DFT results

harmonic transition-state theory on rev-vdW-DF2 run on decomposition of CH₃CN* into CH₂CN* and H* over Ni/Si-terminated NiSi(010) (lattice constants ordered b < a < c) (remark: this method missed its lab check on barriers) finished: log10(k1/s⁻¹), forward step, T = 200 °C = 1.4, log10(k1/s⁻¹), forward step, T = 300 °C = 3.2, log10(k1/s⁻¹), forward step, T = 400 °C = 4.5, lg(k_rev/s⁻¹) at 300 °C, site-normalised, unit coverages = 4.8, log10 of the fraction of gas-phase collisions with the surface that lead to reaction at 300 °C = 0.0